First-principles data

1. amorphous gallium-zinc oxide (2:1 Ga:Zn), Zn atom (bonded to 4 O at 1.91 to 2.11 Å), no defects, quench #7: HSE06 on r2SCAN geometries (remark: such values missed their lab check; a learned potential made the glass) ⁶⁷Zn NMR quadrupolar coupling parameter C_Q 33.8 MHz
2. amorphous indium-gallium oxide (2:1 In:Ga), O atom (bonded to 4 Ga; 3.72 Å from the defect) at interstitial H (charge +1; as a hydroxyl; nearest metals Ga at 2.4 Å, Ga at 2.4 Å, Ga at 2.4 Å, In at 2.8 Å and In at 2.9 Å): DFT-r2SCAN (remark: not checked against measurements; a learned potential made the glass; without the cell's charged background, about 0.2 eV higher per unit of positive charge; with the core hole its sign may differ) initial-state O 1s binding energy relative to the average for oxygen in the defect-free film 0.38 eV, initial-state O 1s core-level binding energy shift relative to the same atom in the defect-free structure 0.01 eV
3. cubic C (Fd-3m), Ti_{C} center, charge state +1, total spin 1/2, approximate point group C1: DFT-HSE06 N↑ − N↓ summed over all C atoms 0.80 electrons, N↑ − N↓ summed over all Ti atoms 0.20 electrons
4. MgO, Pd_{Mg} center, total magnetization (μB): 1 for q = +1, 2 for q = 0: DD-r2SCAN (remark: such values missed their lab check) vertical emission energy for radiative capture of an electron by the defect in charge state +1 4.02 eV, vertical optical ionization energy, electron to the conduction band, initial charge state 0 7.23 eV, Eem for hole capture at q = 0 (vertical, if radiative) 1.39 eV, vertical photoionisation energy for hole release from charge state +1 4.60 eV